First-principles data

formula  space group  case  theory  remark  result
cubic C (carbon)  Fd-3m, No. 227  interstitial fluorine diffusion, path: the lowest for long-range travel, charge -1  r²SCAN  depends on the cell's size; a rival form or path lies close; this method missed its lab check  migration volume (positive if pressure raises the barrier) -0.7 Å³; slope of the migration barrier with tensile biaxial strain in the (001) plane (minimum over orientations) 1 meV/%; slope of the migration barrier with tensile biaxial strain in the (001) plane (maximum over orientations) 107 meV/%; slope of the migration barrier with tensile strain under uniaxial stress along [110] (minimum over orientations) -181 meV/%; slope of the migration barrier with tensile strain under uniaxial stress along [110] (maximum over orientations) 287 meV/%
dried amorphous SiO2, with strained, exposed Si and 1.4 free OH per nm²  -  Si atom (in C4H12NSi; bonded to 2 H and N, and to O of the surface) of reacted SiH2(NEt2)2 (split into C4H12NSi (on O) and C4H10N (on Si)), coverage 0.69 per nm²  r2SCAN ΔSCF on r2SCAN+rVV10 geometries  not checked against measurements; one small patch, and a learned potential made the glass; the surface is metastable, as it has a lower form; other products may be lower  core-level Si 2p3/2 binding-energy shift (relative to Si bonded to 2 H and 2 N in gaseous SiH2(NEt2)2) 1.12 eV; initial-state part of the Si 2p3/2 shift (relative to Si bonded to 2 H and 2 N in gaseous SiH2(NEt2)2) 1.66 eV; final-state (screening) part of the Si 2p3/2 shift (relative to Si bonded to 2 H and 2 N in gaseous SiH2(NEt2)2) -0.54 eV
reaction RhO(Cp)* → RhO* + (Cp)* on Rh(211)  -  -  optB88-vdW//rev-vdW-DF2  the same calculation in rev-vdW-DF2 missed its lab check; a bond is so stretched that an adsorbate may be little more than its pieces; the saddle has no imaginary mode on a rigid slab  activation barrier from the adsorbed reactant 0.21 eV
dissociation of adsorbed cyclo[C(CHCH)CHCHCHCHCH] into cyclo[C(CHCH)CCHCHCHCH]* and H* on Mo(321)  -  -  rev-vdW-DF2  this method missed its lab check  activation barrier from the adsorbed reactant 0.78 eV
Si–Si bond-breaking reaction in H2O solution between HF and an edge Si(OH)F-Si unit of the H-saturated Si10 cage representing a silicon (100) facet  -  3 additional explicit H₂O, etchant at 1 mol L⁻¹, associative reaction path  LC-ωPBE-D3(BJ)/SMD//B3LYP-D4  this method missed its lab check  Gibbs energy barrier at 25 °C (largest rise from the reactants or any minimum reached first) 72.6 kJ/mol; log10 of the Eyring rate per bond in s⁻¹ (25 °C, 1 mol/L of etchant) 0.1
H–Ir pair (neutral atoms, isolated)  -  lowest state found, referenced to the free atoms  scalar-relativistic LDA  not checked against measurements  interaction energy (0.07 Å apart) 8346.3 eV; interaction energy (0.1 Å apart) 4749.7 eV; interaction energy (0.125 Å apart) 3247.3 eV; interaction energy (0.15 Å apart) 2320.5 eV; interaction energy (0.2 Å apart) 1287.3 eV; interaction energy (0.25 Å apart) 782.9 eV
capacitor at V = 0 (film: wurtzite Ga0.67Sc0.33N (0001), both electrodes: TaN (111) with Ta termination)  -  thickness: 8 cation planes, alloy ordering: zigzag chains of the minority cation, electrodes: B1 TaN strained to the film, domain state: single  RPBE on r2SCAN+rVV10 geometries  the same calculation in HSE06 missed its lab check; the electrode is strained by up to 6.5%; an interface reacted  electron barrier (interface that the polarization points away from) 1.62 eV; electron barrier (interface that the polarization points toward) 0.94 eV; hole barrier (interface that the polarization points away from) 1.51 eV; hole barrier (interface that the polarization points toward) 2.19 eV
K atom dissolved interstitially in amorphous Na2Si2O5  -  charge state q = +1, lowest-energy site per supercell, averaged over supercells  r²SCAN  a learned potential made the glass  Bader charge of K 0.87 e; net spin moment 0 μB
Cl-exchanged Si(110):H (one H per top Si atom) with 7.2 H per nm² converted to Cl  -  reaction H(surface) + HCl(g) → Cl(surface) + H2(g), 1.25 nm² slab cell  HSE06//r2SCAN+rVV10  r2SCAN+rVV10 missed its lab check on metals  mean reaction energy (from zero up to this coverage) -0.47 eV; mean reaction energy (from 4.8 per nm² up to this coverage) -0.27 eV
a-Al2O3 with OH coverage of 7.2 nm⁻²  -  surface Al atom (bonded to 4 O, and to F of the adsorbate; 1.5 Å below the adsorbate-free surface's top heavy atom) beside reacted ClF3 (split into ClFO (with O from the slab, with no bond to the surface) and 2 × F (on Al)), surface coverage 0.90 nm⁻²  HSE06 ΔSCF on r2SCAN+rVV10 geometries  its lab check passed, but had no case like this; one small patch, and a learned potential made the glass; the surface is metastable, as it has a lower form; its calibration, in a metal, may not carry over; other products may be lower  core-level Al 2p3/2 binding energy (from the vacuum level of the adsorbate-free surface, calibrated to one measured line) 79.87 eV
H2* + Cl* → HCl* + H* on CoSi2 (110), mixed Co–Si terminated surface  -  -  rev-vdW-DF2  -  H-H distance in the transition state (breaking bond) 0.97 Å; H-Cl distance in the transition state (forming bond) 1.62 Å; magnitude of the transition state's imaginary frequency (rigid slab) 512 cm-1; net Bader charge on the adsorbate in the transition state -0.57 e; zero-point correction to the forward barrier -0.08 eV
the gas-phase reaction Si(CH3)2(N(CH3)2)2 + Si(O)(OSiH3)3 → Si(CH2)(CH3)(N(CH3)2)2 + Si(OH)(OSiH3)3  -  second reactant: a molecular model of a non-bridging oxygen, which is an Si-O radical; surface modeled: silica  PBE0-D3(BJ)//ωB97X-D3(BJ)  not checked against measurements  activation enthalpy at 298 K (from separated reactants, doublet path) -41.2 kJ/mol
non-crystalline In–Ga–Zn oxide with [In]:[Ga]:[Zn] = 1:2:1  -  Ga atom (neighbours O at 1.87, 1.88, 1.90 and 2.02 Å; nearest metal Zn at 2.83 Å; 1.85 Å from the defect) at an O vacancy holding one H (charge 0; as H on metal; the missing O was bonded to 1 In and 2 Ga; nearest metals In at 1.7 Å, Ga at 1.8 Å, In at 2.7 Å, Ga at 2.8 Å and Ga at 3.3 Å)  HSE06 on r2SCAN geometries  a learned potential made the glass; it may ionize in a larger cell; this form is never the stable one in HSE06  net s spin on the atom (in its PAW sphere) 0.046 electrons; net p spin on the atom (in its PAW sphere) 0.043 electrons; net d spin on the atom (in its PAW sphere) 0.013 electrons
amorphous Si3N4 with 4.3 NH2 and 4.3 NH per nm²  -  MoO2Cl2 adsorbed on a full inhibitor layer of CF3COOH (bound by CF3COOH + NH2* → C2O2F3* + NH3; 3.4 per nm²), less one molecule per cell,, 1.16 nm² cell  transition-state theory on r2SCAN+rVV10  not checked against measurements; one patch of a glass that a learned potential made; the slab has a lower form; with estimated vibrations  Arrhenius activation energy of molecular desorption (400 °C) 0.98 eV; log10 of the prefactor of molecular desorption in s⁻¹ (400 °C) 17.9; log10 of the rate constant of molecular desorption in s⁻¹ (250 °C) 8.5; log10 of the rate constant of molecular desorption in s⁻¹ (400 °C) 10.6; log10 of the rate constant of molecular desorption in s⁻¹ (550 °C) 11.9
breakdown of IrCl(CO) already adsorbed on iridium (111) into IrCl* and CO*  -  -  optB88-vdW//rev-vdW-DF2  this method puts whole depositions too far uphill  reaction energy (each species adsorbed separately) -0.31 eV
SiO2 on (110) silicon (model 2)  -  O atom (bonded to 2 Si at 1.61 Å with an angle of 123°; 3.5 Å from the defect's centre; 0.4 Å into the amorphous SiO2 from the interface) at a Si dangling bond (backed by three Si, a centre of the Pb family) (charge +1; 2.6 Å into the Si from the interface) in a stack  HSE06 ΔSCF  atoms' shifts narrowly missed their lab check; one small model of the interface  core-level O 1s binding-energy shift (relative to the mean line inside the amorphous SiO2 without the defect) -0.57 eV
aqueous reaction H3FO6Si4 (SMILES F[Si]12O[SiH]3O[SiH](O[SiH](O3)O1)O2) + H2O → H5FO7Si4 (SMILES O[SiH]1O[SiH]2O[SiH](O1)O[Si](O)(F)O2)  -  undissociated solutes at 1 mol L⁻¹ in pure water, no explicit solvent molecules  PBE0-D3(BJ)/SMD//B3LYP-D4  checked against only a few measurements  Gibbs energy of reaction at 25 °C -63.2 kJ/mol
F–Cd pair (neutral atoms, isolated)  -  lowest state found, referenced to the free atoms  scalar-relativistic MP2  not checked against measurements  interaction energy (0.2 Å apart) 8076.3 eV; interaction energy (0.25 Å apart) 4978.4 eV; interaction energy (0.3 Å apart) 3253.6 eV; interaction energy (0.35 Å apart) 2246.1 eV; interaction energy (0.4 Å apart) 1616.6 eV; interaction energy (0.45 Å apart) 1182.0 eV
gaseous InH3(OH2)⁺  -  doublet, in loosely held pieces, cation of: aquatrihydridoindium  ωB97X-D3(BJ)  -  zero-point energy 1.062 eV; lowest harmonic wavenumber 121 cm-1; highest harmonic wavenumber 3880 cm-1
pristine W(110)  -  reaction AlMe2(OiPr) → AlC4H10O* + CH3* (AlMe2(OiPr) = isopropoxodimethylaluminium) at a full inhibitor layer of acetylacetone (enol) (bound by Hacac → C5H7O2* + ½ H2; 2.7 per nm²), less one molecule per cell,, in-plane cell area 1.48 nm²  rev-vdW-DF2//r2SCAN+rVV10  not checked against measurements; from a constrained structure, not a true saddle  transition-state energy (relative to the separated reactants) -2.22 eV; shift of the transition-state energy by the inhibitor (inhibited less uninhibited surface, each at its best site) 0.33 eV
a-InGaZnO4 cooled at a rate of 3 × 10¹² K/s  -  O atom (bonded to 1 Ga and 2 Zn; 3.12 Å from the defect) at an O vacancy holding one H (charge +1; as H on metal; the missing O was bonded to 1 In and 2 Ga; nearest metals Ga at 1.5 Å, Ga at 2.0 Å, In at 2.5 Å, In at 3.2 Å and Ga at 3.6 Å)  LAK on r2SCAN geometries  such values missed their lab check; a learned potential made the glass; includes a lasting rearrangement of the glass  quadrupole coupling C_Q of ¹⁷O 4.51 MHz
rutile (titanium dioxide)  -  vacancy on the oxygen sublattice, charge +1, spin 1/2, about Cs symmetry, nucleus: Ti with 6 O at 1.99 to 2.05 Å, with the most spin  DD-PBE0 on HSE06 geometries  not checked against measurements; the defect's images may have set the spin's place; its structure isn't quite that of the measured centre  quadrupole coupling eQVzz/h of ⁴⁷Ti 26.9 MHz
β-gallium oxide  C2/m, No. 12  vacancy on the oxygen sublattice next to interstitial hydrogen, O site type: 3 × Ga at mean 1.91 Å, spin polarization 1 μB at q = +2 and 0 μB at q = +1, metastable minimum used for q = +2  HISS  one charge is never the lowest (negative U); the pair isn't bound at some charges; from an extrapolated curve; such barriers missed their lab check, and real ones can be far lower  Marcus capture barrier (electron capture at charge +2) 2.11 eV
single Sn atom on freestanding pristine monolayer MoSe2 in the 1H phase  -  where the adatom comes to rest  r2SCAN+rVV10  -  Bader charge of Sn 0.25 e; Hirshfeld moment of Sn 1.36 μB; net spin moment 2 μB; shortest Sn-Se distance 2.65 Å